HSE06 predicts that the (110) surface of V2Mo13 (P-1) (8.3 Å film) has a calculated band gap of 0.00 eV.
r²SCAN predicts that the neutral point defect Si_Cu in Sr2Ir2CuSi3 (No. 38) (32-atom supercell, referenced to the pure elements) has a defect formation energy of -0.36 eV.
r²SCAN gives the neutral point defect v_Zn in Ca2Pt3Zn (No. 166) (24-atom supercell, referenced to the pure elements) a defect formation energy of 1.82 eV.
r²SCAN gives the point defect S_Se (site 1 of 2) in Hg7Se2Te5 (No. 8) (site fraction 1/6) a lattice constant a of 7.905 Å, a lattice constant b of 4.562 Å, a lattice constant c of 26.21 Å, a mean distance from the doped site to its 4 nearest neighbours of 2.637 Å and a change in volume per atom of -0.541 %.
r2SCAN+SOC predicts that the CaRuGa2 (100) surface (No. 62) (t_film = 3.7 Å) has a work function of 3.88 eV.
PBEsol predicts that Ba3Mg2 (No. 123) has a volume of 43.3 Å³ per atom.
AM05 predicts that the LaCoC2 (010) surface (No. 9) (t_film = 8.1 Å) (remark: doubtful: the gap is so narrow that the bands may be crossed or inverted) has a calculated smallest direct gap of 0.227 eV.
r2SCAN+D3(BJ)-ATM gives InGaF6 (R-3) an energy of formation of -2.87 eV per atom.
r²SCAN predicts that BaPdSiGe2 (No. 42) has a lattice constant a of 6.413 Å, a lattice constant b of 6.420 Å, a lattice constant c of 10.23 Å, a density of 6.581 g/cm³, a mean distance to the nearest neighbour of 2.706 Å and a mean distance from Si to its 5 nearest neighbours of 2.643 Å.
TM predicts that the neutral point defect v_Ge (next to 2 Ge and 8 Mo) in ordered TiMo4Ge1.5Si1.5 (No. 1) (32-atom simulation cell) has a density of states within about 0.4 eV of the Fermi level of 0.571 states/eV per atom.
TASK gives a sheet of SnGeTe2 (R3m) (1 layer) (remark: doubtful) an ionization potential of 4.74 eV.
PBEsol predicts that AgMn2AsTe4 (No. 121) (remark: not the ground state) has a largest spin moment on one atom of 3.988 μB.
PBEsol gives the neutral point defect Ni_Ge in Heusler LiNi2Ge (No. 225) (32-atom simulation cell) a density of states within about 0.4 eV of the Fermi level of 0.662 states/eV per atom.
r²SCAN gives the Fe2IrAl3 (110) surface (No. 123) (t_film = 6.2 Å) a net moment of 0.86 μB per atom.
PBEsol gives MgCdTe2 (I-42d) a bulk modulus of 39 GPa.
MS-PBEl gives the point defect As_Si (site 1 of 5) in VMo4Si10 (No. 139) (doped with 5% arsenic) a density of states within about 0.4 eV of the Fermi level of 0.171 states/eV per atom.